First-principles data

When Sc2HfAuN [#123] is calculated with r2SCAN, the nearest neighbours (Sc–N) is 2.18 Å, the nearest neighbours (Hf–N) is 2.20 Å and the nearest neighbours (Hf–Au) is 3.08 Å.

We ran r2SCAN on Pd3Pt2Ga2 [#12] and found that its nearest neighbours (Pt–Ga) is 2.56 Å and its nearest neighbours (Pd–Ga) is 2.58 Å.

We ran r2SCAN on SrCo2In5 [#71] and found that its nearest neighbours (Co–In) is 2.56 Å and its nearest neighbours (Sr–Co) is 3.57 Å.

We ran r2SCAN on PdIrVO6 [P-31c] and found that its nearest neighbours (V–O) is 1.88 Å, its nearest neighbours (Ir–O) is 1.98 Å and its nearest neighbours (Pd–O) is 2.03 Å.

When Sr2PtAu3Zn4 [#115] is calculated with r2SCAN, the nearest neighbours (Au–Zn) is 2.56 Å, the nearest neighbours (Pt–Zn) is 2.57 Å and the nearest neighbours (Sr–Pt) is 3.33 Å.

When La3Ag2Au [P4/mmm] is calculated with r2SCAN, the nearest neighbours (La–Au) is 3.25 Å and the nearest neighbours (La–Ag) is 3.29 Å.

We ran r²SCAN+rVV10 on C3H5N2NaO4S [#14] and found that its nearest neighbours (Na–O) is 2.31 Å.

We ran r2SCAN on ordered Sr0.5Ca0.5Si2 [#119] and found that its nearest neighbours (Si–Si) is 2.28 Å, its nearest neighbours (Ca–Si) is 3.13 Å and its nearest neighbours (Sr–Si) is 3.15 Å.

When ScPd4Sn [#12] is calculated with r2SCAN, the nearest neighbours (Pd–Sn) is 2.76 Å and the nearest neighbours (Sc–Pd) is 2.76 Å.

We ran r2SCAN on YPd2Al4 [#62] and found that its nearest neighbours (Pd–Al) is 2.51 Å and its nearest neighbours (Y–Al) is 3.00 Å.

When CoNi6Rh [#123] is calculated with r2SCAN, the nearest neighbours (Co–Ni) is 2.45 Å, the nearest neighbours (Ni–Ni) is 2.45 Å and the nearest neighbours (Ni–Rh) is 2.52 Å.

When Pd8AlTe2 [#12] is calculated with r2SCAN, the nearest neighbours (Pd–Al) is 2.56 Å and the nearest neighbours (Pd–Te) is 2.63 Å.

When Au8Ge [#139] is calculated with r2SCAN, the nearest neighbours (Au–Ge) is 2.90 Å and the nearest neighbours (Au–Au) is 2.91 Å.

We ran r²SCAN+U on CuZnPdO4 [#74] and found that its nearest neighbours (Cu–O) is 1.97 Å, its nearest neighbours (Zn–O) is 1.97 Å and its nearest neighbours (Pd–O) is 2.01 Å.

We ran r2SCAN on LaIrZn [#62] and found that its nearest neighbours (Ir–Zn) is 2.62 Å and its nearest neighbours (La–Ir) is 2.89 Å.

When VB3 [R-3m] is calculated with r2SCAN, the nearest neighbours (B–B) is 1.69 Å and the nearest neighbours (V–B) is 2.14 Å.

When V(OH)3 [P-1] is calculated with r²SCAN+U, the nearest neighbours (O–H) is 0.98 Å and the nearest neighbours (V–O) is 1.99 Å.

We ran r2SCAN on NbNi9Ge2 [#123] and found that its nearest neighbours (Ni–Ge) is 2.48 Å, its nearest neighbours (Ni–Ni) is 2.50 Å and its nearest neighbours (Nb–Ni) is 2.53 Å.

When HfTi3Bi3 [#148] is calculated with r2SCAN, the nearest neighbours (Ti–Ti) is 2.80 Å, the nearest neighbours (Ti–Bi) is 2.87 Å and the nearest neighbours (Hf–Bi) is 3.01 Å.

We ran r²SCAN+rVV10 on CsBiCuCl5 [#15] and found that its nearest neighbours (Cu–Cl) is 2.29 Å, its nearest neighbours (Bi–Cl) is 2.68 Å and its nearest neighbours (Cs–Cl) is 3.33 Å.

When Lu6Ni2Ga [#71] is calculated with r2SCAN, the nearest neighbours (Ni–Ni) is 2.33 Å, the nearest neighbours (Lu–Ni) is 2.66 Å and the nearest neighbours (Lu–Ga) is 2.92 Å.

When NbFe2Pt8 [#12] is calculated with r2SCAN, the nearest neighbours (Fe–Pt) is 2.61 Å, the nearest neighbours (Pt–Pt) is 2.72 Å and the nearest neighbours (Nb–Pt) is 2.75 Å.

When PbMgMnCl6 [#163] is calculated with r²SCAN+U+rVV10, the nearest neighbours (Mg–Cl) is 2.50 Å, the nearest neighbours (Mn–Cl) is 2.53 Å and the nearest neighbours (Pb–Cl) is 2.89 Å.

We ran r2SCAN on Ti2S [#62] and found that its nearest neighbours (Ti–S) is 2.42 Å.

When Hf2NbZn3 [#123] is calculated with r2SCAN, the nearest neighbours (Nb–Zn) is 2.77 Å and the nearest neighbours (Hf–Zn) is 2.83 Å.

When Ni3PdSe8 [#12] is calculated with r²SCAN+rVV10, the nearest neighbours (Ni–Se) is 2.38 Å and the nearest neighbours (Pd–Se) is 2.48 Å.

When KZnNpS3 [Cmcm] is calculated with r²SCAN+rVV10, the nearest neighbours (Zn–S) is 2.29 Å, the nearest neighbours (Np–S) is 2.80 Å and the nearest neighbours (K–S) is 3.21 Å.

We ran r²SCAN+rVV10 on Tl3PuSb2Se6 [#12] and found that its nearest neighbours (Sb–Se) is 2.88 Å, its nearest neighbours (Pu–Se) is 2.92 Å and its nearest neighbours (Tl–Se) is 3.24 Å.

We ran r2SCAN on Ba2BiTcO6 [#87] and found that its nearest neighbours (Tc–O) is 1.94 Å, its nearest neighbours (Bi–O) is 2.31 Å and its nearest neighbours (Ba–O) is 2.79 Å.

When Y8Au3Te4Se [#166] is calculated with r²SCAN+rVV10, the nearest neighbours (Y–Au) is 2.91 Å, the nearest neighbours (Y–Se) is 2.94 Å and the nearest neighbours (Y–Te) is 3.09 Å.

When CuGa(SO4)2 [#12] is calculated with r2SCAN, the nearest neighbours (S–O) is 1.45 Å, the nearest neighbours (Cu–O) is 1.87 Å and the nearest neighbours (Ga–O) is 1.94 Å.

We ran r²SCAN+rVV10 on C15H16O5 [P-1] and found that its nearest neighbours (C–H) is 1.08 Å, its nearest neighbours (C–O) is 1.20 Å and its nearest neighbours (C–C) is 1.38 Å.